DFT results

cubic Al3InP4 (space group P-43m), Mo_In, ordered phase of the alloy by r²SCAN => Q_Bader(Mo), q = +1 1.09 e, Q_Bader(Mo), q = -1 0.79 e